| Crystal | Space group | System | Theory | Remark | Defect formation enthalpy ΔHf [eV] |
|---|---|---|---|---|---|
| La4BiAs2 | P21/m, monoclinic | neutral interstitial Ne (Ne_i), 28-atom cell, from the pure elements | PBEsol | - | 1.29 |
| Ti2TaNbCo12 | P4/mmm, tetragonal | neutral vacant Co site (VCo) (next to 8 Co, 2 Ta and 2 Ti), 32-atom cell, from the pure elements | r2SCAN+rVV10 | doubtful: the cells may be in different spin or electronic states, so their differences needn't come from the stated change | 0.51 |
| Ga2PbBr6 | R3, rhombohedral | neutral vacant Br site (VBr) (site 2 of 2), 36-atom cell, from the pure elements | MACE-MPA-0+D3(BJ) (machine-learned potential) | - | 2.48 |
| ZrTi2N | Cmmm, orthorhombic | neutral native Zr interstitial (Zr_i), 36-atom cell, from the pure elements | r2SCAN+rVV10 | - | 5.72 |
| Hg5ZnSeTe5 | P1, triclinic | neutral native Zn interstitial (Zn_i), 36-atom cell, from the pure elements | PBEsol | doubtful | 1.11 |
| VMoMn4 | F-43m, cubic | neutral vanadium-on-Mo antisite defect, 24-atom cell, from the pure elements | WC | doubtful: it includes the strain energy of another functional's geometry | -0.04 |
| YScTe | P4/nmm, tetragonal | neutral Sc-on-Y antisite defect (ScY), 24-atom cell, from the pure elements | LDA | doubtful: it includes the strain energy of another functional's geometry | 0.61 |
| Ba3LaS4 | P2/c, monoclinic | neutral vacant Ba site (VBa) (site 3 of 3), 32-atom cell, from the pure elements | r2SCAN | - | 2.68 |
| Pt3In4 | R-3m, rhombohedral | neutral native Pt interstitial (Pt_i), 28-atom cell, In-rich | rVV10 | doubtful: it includes the strain energy of another functional's geometry | 1.69 |
| Fr4ZnP2 | R-3m, rhombohedral | neutral vacant Zn site (VZn), 28-atom cell, from the pure elements | HSE06 | doubtful: it includes the strain energy of another functional's geometry | 2.75 |
| Au5Ag4In2 | Pbam, orthorhombic | neutral Au-on-In antisite defect (AuIn), 44-atom cell, from the pure elements | LDA | doubtful: it includes the strain energy of another functional's geometry | 0.60 |
| YLuNb2O8 | P2, monoclinic | neutral vacant Nb site (VNb) (site 2 of 2), 24-atom cell, from the pure elements | WC | doubtful: it includes the strain energy of another functional's geometry | 17.01 |
| Sn3Ge8Si | Pmm2 | neutral Sn vacancy (next to 2 Si and 2 Sn), 24-atom cell, from the pure elements | PET-OMAD-S (machine-learned potential) | - | 1.55 |
| ScPb2BiO6 | P21/c, monoclinic | neutral Sc-on-Pb antisite defect (ScPb), 40-atom cell, from the pure elements | HSE06 | doubtful: it includes the strain energy of another functional's geometry | -4.68 |
| Ga4Al2PAs5 | P1, triclinic | neutral As-on-Al antisite defect (AsAl) (site 1 of 2), 24-atom cell, from the pure elements | PBEsol | - | 2.29 |
| Y6AlTe2 | P-62m | neutral Y interstitial, 27-atom cell, from the pure elements | PBEsol | - | 2.44 |
| InGa2As3 | Pmm2, orthorhombic | neutral vacant Ga site (VGa) (site 2 of 3), 24-atom cell, from the pure elements | PBEsol | doubtful | 2.94 |
| MoRhP | Pnma, orthorhombic | neutral P-on-Rh antisite defect (PRh), 24-atom cell, from the pure elements | PBEsol | - | 3.19 |
| Pb6Se5Te | C2/m | neutral Pb vacancy (site 1 of 2), 36-atom cell, from the pure elements | PBEsol | doubtful | 1.88 |
| FeGaAl | I4mm | neutral Fe vacancy, 27-atom cell, from the pure elements | r2SCAN | - | 1.07 |
| TaNb14Mo | P4/mmm | neutral Nb vacancy (site 3 of 5), 32-atom cell, from the pure elements | PBEsol | - | 2.88 |
| Sc3Ir3BGe2 | P31m | neutral B interstitial, 27-atom cell, from the pure elements | r2SCAN | - | 0.70 |
| Y4Sc3InN8 | P2/m, monoclinic | neutral vacant Sc site (VSc) (site 1 of 2), 32-atom cell, from the pure elements | AM05 | doubtful: it includes the strain energy of another functional's geometry | 9.72 |
| Ti6GeSi2 | P31m, trigonal | neutral vacant Ti site (VTi) (4-fold site), 54-atom cell, from the pure elements | HSE06 | doubtful: it includes the strain energy of another functional's geometry | 2.81 |